crystal & space group & system & functional & remark & ω_max(Γ) [1/cm] \\
\hline
WV2 & I4/mmm, no. 139 & in the Ta2W lattice & DFT-r2SCAN & without LO-TO splitting & 195 \\